Computed values

LiRh₃Si₂ (P-3m1, trigonal) was studied in r2SCAN, where its nearest neighbours (Rh–Si) equals 2.44 Å and its nearest neighbours (Li–Rh) equals 2.53 Å.
La₂RhIr₄B₄ (Fmmm, orthorhombic) was studied in r2SCAN, where its nearest neighbours (Ir–B) equals 2.14 Å, its nearest neighbours (Rh–B) equals 2.20 Å and its nearest neighbours (La–B) equals 3.07 Å.
K₂Ru(SO₄)₂·6H₂O (P2₁/c, monoclinic) was studied in r2SCAN, where its nearest neighbours (H–O) equals 0.98 Å, its nearest neighbours (S–O) equals 1.48 Å, its nearest neighbours (Ru–O) equals 2.11 Å and its nearest neighbours (K–O) equals 2.71 Å.
Within r2SCAN+U, Ca2Cu3O5 (Immm) is found to have a nearest neighbours (Cu–O) of 1.91 Å and a nearest neighbours (Ca–O) of 2.48 Å.
Within r2SCAN, LaYTi (P4/nmm, tetragonal) is found to have a nearest neighbours (Ti–Ti) of 2.78 Å, a nearest neighbours (Y–Ti) of 3.18 Å and a nearest neighbours (La–La) of 3.61 Å.
Within r2SCAN, Mn2Ru (Cmcm) is found to have a nearest neighbours (Mn–Ru) of 2.55 Å and a nearest neighbours (Mn–Mn) of 2.60 Å.
Ni₅PtSe₈ (F-43m, cubic) was studied in r2SCAN, where its nearest neighbours (Ni–Se) equals 2.32 Å and its nearest neighbours (Pt–Se) equals 2.41 Å.
CuFeAtO6 (P42nm) was studied in r2SCAN+U, where its nearest neighbours (Fe–O) equals 1.98 Å, its nearest neighbours (Cu–O) equals 1.99 Å and its nearest neighbours (At–O) equals 2.06 Å.
Within r2SCAN+rVV10, IrSBr (Pmmn) is found to have a nearest neighbours (Ir–S) of 2.34 Å and a nearest neighbours (Ir–Br) of 2.54 Å.
C14H34N4O4 (P-1) was studied in r2SCAN+rVV10, where its nearest neighbours (H–O) equals 0.98 Å, its nearest neighbours (H–N) equals 1.01 Å, its nearest neighbours (C–H) equals 1.09 Å and its nearest neighbours (C–O) equals 1.27 Å.
Ce3Rh2Ge2 (Pbcm) was studied in r2SCAN, where its nearest neighbours (Rh–Ge) equals 2.56 Å, its nearest neighbours (Ce–Rh) equals 2.82 Å and its nearest neighbours (Ce–Ge) equals 3.05 Å.
Sr₃Rh₄As₄ (Pmmm, orthorhombic) was studied in r2SCAN, where its nearest neighbours (Rh–As) equals 2.37 Å, its nearest neighbours (Sr–As) equals 3.19 Å and its nearest neighbours (Sr–Rh) equals 3.25 Å.
LaPtP (I4₁md, tetragonal) was studied in r2SCAN, where its nearest neighbours (Pt–P) equals 2.40 Å and its nearest neighbours (La–Pt) equals 3.18 Å.
Within r2SCAN, V3Sb4 (C2/m) is found to have a nearest neighbours (V–V) of 2.67 Å and a nearest neighbours (V–Sb) of 2.69 Å.
Fr₂Np₃O₈(TeO₃)₂ (P-1, triclinic) was studied in r2SCAN+U, where its nearest neighbours (Np–O) equals 1.78 Å, its nearest neighbours (Te–O) equals 1.86 Å and its nearest neighbours (Fr–O) equals 3.08 Å.
NbNi6In (P4/mmm) was studied in r2SCAN, where its nearest neighbours (Nb–Ni) equals 2.54 Å, its nearest neighbours (Ni–Ni) equals 2.54 Å and its nearest neighbours (Ni–In) equals 2.59 Å.
Rb₄SrBr₆ (R-3c, rhombohedral) was studied in r2SCAN+rVV10, where its nearest neighbours (Sr–Br) equals 3.01 Å and its nearest neighbours (Rb–Br) equals 3.40 Å.
Within r2SCAN+rVV10, Rb₄HgCl₆ (R-3c, rhombohedral) is found to have a nearest neighbours (Hg–Cl) of 2.70 Å and a nearest neighbours (Rb–Cl) of 3.20 Å.
Within r2SCAN, Au₂F₅ (C2/c, monoclinic) is found to have a nearest neighbours (Au–F) of 1.94 Å.
Li₂MnV₂S₆ (C2/m, monoclinic) was studied in r2SCAN, where its nearest neighbours (V–S) equals 2.35 Å, its nearest neighbours (Mn–S) equals 2.37 Å and its nearest neighbours (Li–S) equals 2.55 Å.
Mn4SnSb3 (P-6m2) was studied in r2SCAN, where its nearest neighbours (Mn–Sb) equals 2.78 Å and its nearest neighbours (Mn–Sn) equals 2.78 Å.
Within r2SCAN, Sc₅Cu₂Bi (I4/mcm, tetragonal) is found to have a nearest neighbours (Sc–Cu) of 2.71 Å and a nearest neighbours (Sc–Bi) of 3.03 Å.
Within r2SCAN+rVV10, K₄La₃YTe₈ (R-3m, rhombohedral) is found to have a nearest neighbours (Y–Te) of 3.13 Å, a nearest neighbours (La–Te) of 3.22 Å and a nearest neighbours (K–Te) of 3.49 Å.
Hf₆CrRu₅ (Immm, orthorhombic) was studied in r2SCAN, where its nearest neighbours (Hf–Ru) equals 2.79 Å and its nearest neighbours (Hf–Cr) equals 2.81 Å.